DFT results

InZnSr₄ (P4/mmm, no. 123); HSE06; lowest zone-centre optic mode frequency (negative when imaginary): 34.50 1/cm